DFT results

When a (010) slab of PtPdSi2 (space group P21/m, No. 11) (3.6 Å film) is calculated with DFT-PBE, the electronic DOS in a window of about ±0.2 eV centered on the Fermi energy is 0.618 states/eV per atom.
We ran optB88-vdW on a nanosheet of Ge2P2Te (space group P-3m1, No. 164) (2 layers) and found that its electronic DOS in a window of about ±0.2 eV centered on the Fermi energy is 0.410 states/eV per atom.
When a (100) slab of MoGeSi (space group I4mm, No. 107) (4.9 Å film) is calculated with DFT-PBEsol, the electronic DOS in a window of about ±0.2 eV centered on the Fermi energy is 0.606 states/eV per atom.
When a (11-20) slab of AgAl3 (about 10 Å thick) is calculated with RPBE, the electronic DOS in a window of about ±0.2 eV centered on the Fermi energy is 0.432 states/eV per atom.
When the (11-20) surface of hexagonal WC (space group P-6m2) (8.8 Å film) is calculated with PW91, the electronic DOS in a window of about ±0.2 eV centered on the Fermi energy is 0.397 states/eV per atom.
We ran DFT-PBE on the (010) surface of Ti2CN (space group C2/m) (4.5 Å film) and found that its electronic DOS in a window of about ±0.2 eV centered on the Fermi energy is 0.401 states/eV per atom.
We ran DFT (r2SCAN) on the (010) surface of TiMo3N2 (space group Imm2) (8.4 Å film) and found that its electronic DOS in a window of about ±0.2 eV centered on the Fermi energy is 0.538 states/eV per atom.
When a (010) slab of Ti3CrN4 (space group C2/m, No. 12) (4.4 Å film) is calculated with DFT-PBEsol, the electronic DOS in a window of about ±0.2 eV centered on the Fermi energy is 0.551 states/eV per atom, the spin polarization P close to the Fermi level is 15.39 % and the highest spin moment of any atom is 1.317 μ_B.
When a (100) slab of Cu2Sb-type manganese aluminum germanide (space group P4/nmm, No. 129) (3.8 Å film) is calculated with DFT-PBEsol, the electronic DOS in a window of about ±0.2 eV centered on the Fermi energy is 0.854 states/eV per atom, the spin polarization P close to the Fermi level is -31.14 % and the highest spin moment of any atom is 2.753 μ_B.
When a nanosheet of 1T-ferrous chloride (3 layers) is calculated with DFT (LDA), the electronic DOS in a window of about ±0.2 eV centered on the Fermi energy is 0.936 states/eV per atom, the spin polarization P close to the Fermi level is -100 % and the highest spin moment of any atom is 3.378 μ_B.
When a (11-20) slab of LaGa2 (about 8 Å thick) is calculated with DFT-PBE (remark: doubtful: the cell isn't fully relaxed), the electronic DOS in a window of about ±0.2 eV centered on the Fermi energy is 0.920 states/eV per atom.
We ran PW91 on NbGeCSi (space group P3m1, No. 156) and found that its electronic DOS in a window of about ±0.2 eV centered on the Fermi energy is 0.347 states/eV per atom and its mean Fermi speed is 5.841 10⁵ m/s.
We ran optB86b-vdW on a nanosheet of ordered W0.5Mo0.5Te2 (space group Pmn21, No. 31) (3 layers) and found that its electronic DOS in a window of about ±0.2 eV centered on the Fermi energy is 0.256 states/eV per atom.
We ran DFT-PBEsol on the (001) surface of Pd (space group Fm-3m) (9.7 Å film) and found that its electronic DOS in a window of about ±0.2 eV centered on the Fermi energy is 2.043 states/eV per atom.
We ran DFT-PBE on the (11-20) surface of Ta2BP (space group R-3m) (10.0 Å film) and found that its electronic DOS in a window of about ±0.2 eV centered on the Fermi energy is 0.372 states/eV per atom.
We ran rev-vdW-DF2 on CoNiI4 (space group C2/m, No. 12) and found that its electronic DOS in a window of about ±0.2 eV centered on the Fermi energy is 0.764 states/eV per atom, its spin polarization P close to the Fermi level is 35.91 % and its highest spin moment of any atom is 1.093 μ_B.